Calculated properties

InGa2Al2Sb5 [R3m, #160] was studied in HSE06, where its calculated VBM–CBM gap equals 0.61 eV.
Within r2SCAN, Li3PbSn2 [P4/mmm] is found to have a D_calc of 6.01 g/cm^3, a ΔE vs. competing phases of 16 meV/atom, an atomisation energy per atom of 2.66 eV atom⁻¹ and a DOS(EF) of 0.32 per eV per atom.
TiSnTe [P4/nmm, #129] was studied in r2SCAN+rVV10, where its magnetic moment equals 0.00 μ_B/atom.
Within r2SCAN+rVV10, MoTeO5 [P2_1, #4] is found to have a magnetic moment of 0.00 μ_B/atom.